We ran SevenNet-0 (machine-learned potential) on Cu5Ge [R32, rhombohedral] (under biaxial strain of +1.6% in the (0001) plane) and found that its strain energy Es is 2.895 meV atom⁻¹ and its ⟨σ∥⟩ (tension positive) is 2.330 GPa.

We ran WC on OTiZr3 [Pm-3m, cubic] and found that its formation energy from the elements is -1.2 eV atom⁻¹.

When Ca2InNPt [P4/mmm, tetragonal] is calculated with HSE06 (remark: without LO-TO splitting), the top zone-centre optical mode is 521 1/cm.

We ran PET-OMAD-S (machine-learned potential) on L12 Rh3Ti (remark: without LO-TO splitting) and found that its top zone-centre optical mode is 222 1/cm.